Calculated properties

(211) tetragonal Bi2Sb surface (I4/mmm, tetragonal)
functional: r2SCAN+rVV10
surface energy γ: 0.4 J m⁻²

(111) orthorhombic Ni2FeCrB4 surface (Pmm2, orthorhombic)
functional: r²SCAN
surface energy γ: 2.2 J m⁻²

La4Bi2O3 (P42/nnm), (113) surface
functional: r2SCAN+rVV10
surface energy γ: 0.8 J m⁻²

(110) tetragonal GaHg2CuTe4 surface (I-4, tetragonal)
functional: r2SCAN+rVV10
surface energy γ: 0.4 J m⁻²